1. bare Ru(0001), reaction HfCl4 → HfCl3* + Cl* at a full inhibitor layer of methanethiol (bound by MeSH → CH3S* + ½ H2; 6.3 per nm²), less one molecule per cell,, 1.57 nm² cell: r²SCAN+rVV10 (remark: an unconfirmed saddle; the inhibitors move aside, over an unknown barrier) interatomic distance between the reacting hafnium and chlorine atoms at the transition state 3.47 Å, interatomic distance between the reacting hafnium and ruthenium atoms at the transition state 2.87 Å, interatomic distance between the reacting chlorine and ruthenium atoms at the transition state 3.19 Å
2. clean Pt(111) surface, reaction HfCl4 → HfCl3* + Cl* at a full inhibitor layer of bis(dimethylamino)dimethylsilane (bound by SiMe2(NMe2)2 → SiC6H17N2* + ½ H2; 1.2 per nm²), 1.67 nm² periodic slab model: r²SCAN+rVV10 interatomic distance between the reacting hafnium and chlorine atoms at the transition state 3.46 Å, interatomic distance between the reacting chlorine and platinum atoms at the transition state 2.36 Å